crystal; space group; theory; result
orthorhombic RhBi4; No. 70; r²SCAN+rVV10; atomic volume 31.0 Å^3/atom
monoclinic Rb6Ta5V5O28; No. 8; hybrid DFT (HSE06); computed electronic band gap 3.46 eV
cubic SrZn3Ti4O12 (1 0 0); No. 204; DFT (r2SCAN); surface formation energy 1.77 J m-2
trigonal Sc6Rh8Pb3; No. 164; DFT (r2SCAN); "ρ 9.38 g/cm³; ΔE vs. competing phases 22 meV/atom; energy of cohesion 5.28 eV/atom; DOS at the Fermi level 0.26 per eV per atom"